DFT results

trigonal HfTaNb2N4 in P3m1, No. 156, (11-20) surface, slab thickness = 6.0 Å by DFT (PBE) => work function 3.92 eV
orthorhombic TiNiGe2 in Pmn2_1, No. 31, (100) surface, slab thickness = 7.7 Å by DFT (PBEsol) => work function 4.36 eV